Simulation summary

Within r2SCAN+rVV10, a freestanding (001)-oriented ZrO$_2$ thin film 6 cation layers thick, cut from the ferroelectric orthorhombic Pca2_1 phase (polar axis c, 1×2 cell, with 2 × (OH⁻ added on the positive face and H⁺ added on the negative face), doped with 2 N for O and 1 O vacancy per 53 Å² cell, dopants in the outermost cation layer at the polarization's positive face) (remark: not checked against measurements; includes a lasting rearrangement of the host) is found to have a shortest distance from O vacancy to N of 5.22 Å, a shortest interatomic distance d(N–N) of 3.27 Å and an average change in bond vectors far from the dopants of 0.09 Å.